Simulation summary

LDA gives Al₂Ag₂SO₃ [Pc, monoclinic] (remark: doubtful) a hole effective mass (harmonic mean over directions) of 2.152 m0. HSE06 gives In6P4SbAs [Cm] a hole effective mass (harmonic mean over directions) of 0.130 m0 and an enthalpy of mixing ΔH_mix from the Cm end members In₃P₂As and In₃P₂Sb of 2.449 meV/atom. r2SCAN gives Zn₂Cd₃Se₂Te₃ [R3m, rhombohedral] a hole effective mass (harmonic mean over directions) of 0.292 m0. HSE06+D3(BJ) predicts that ThMgI₆ [P3̄1m, trigonal] has a hole effective mass (harmonic mean over directions) of 0.984 m0, an isotropic shear modulus μ (Hill approximation) of 8.34 GPa, a VRH Young's modulus of 20.81 GPa, a C11 of 25.10 GPa, a C12 of 5.90 GPa and a C13 of 3.87 GPa. r2SCAN predicts that Ga₃Cd₃As₃SeS₂ [Cm, monoclinic] has a hole effective mass (harmonic mean over directions) of 0.138 m0. r2SCAN gives Li2AlInSeS3 [P1] (remark: doubtful) a hole effective mass (harmonic mean over directions) of 0.774 m0. PBEsol predicts that Sr₃BaAsSbBr₂ [Pm, monoclinic] (remark: doubtful) has a hole effective mass (harmonic mean over directions) of 0.511 m0. r2SCAN gives RhLiAgNaH₆ [F4̄3m, cubic] a hole effective mass (harmonic mean over directions) of 0.948 m0 and a max. Γ phonon freq. (computed cell) of 2058 cm⁻¹. mBEEF predicts that ordered ZnSe₀.₅Te₀.₅ [I4̄2d, tetragonal] has a hole effective mass (harmonic mean over directions) of 0.309 m0. vdW-DF2 predicts that Al₂La₂TeSe₃ [Pm, monoclinic] has a hole effective mass (harmonic mean over directions) of 0.443 m0. LDA gives AuRbF₆ [R3̄m, rhombohedral] a hole effective mass (harmonic mean over directions) of 3.863 m0, an isotropic shear modulus μ (Hill approximation) of 8.82 GPa, a VRH Young's modulus of 24.57 GPa, a C11 of 73.89 GPa and a C12 of 31.53 GPa. r2SCAN gives CaLiP [P4/nmm, tetragonal] (remark: doubtful) a hole effective mass (harmonic mean over directions) of 0.435 m0. N12 gives In₂GaB₂As₅ [Cm, monoclinic] (remark: doubtful: the gap is so narrow that the bands may be inverted) a hole effective mass (harmonic mean over directions) of 0.075 m0. r2SCAN+rVV10 gives VZnBr4 [C2/m] (remark: not the ground state) a hole effective mass (harmonic mean over directions) of 2.180 m0 and a maximum local spin moment of 2.672 μ_B. LDA predicts that GaAlK₂Se₄ [I4̄, tetragonal] has a hole effective mass (harmonic mean over directions) of 0.548 m0, a max. Γ phonon freq. (computed cell) of 376.3 cm⁻¹ and an enthalpy of mixing ΔH_mix from the I4̄2d end members KGaSe₂ and KAlSe₂ of -0.173 meV/atom. PBEsol predicts that Sr₂Li₃NaTe₄ [Cm, monoclinic] has a hole effective mass (harmonic mean over directions) of 0.442 m0, an isotropic shear modulus μ (Hill approximation) of 16.96 GPa, a VRH Young's modulus of 42.70 GPa, a VRH Poisson's ratio of 0.259 and a vL (polycrystal) of 3.552 km/s.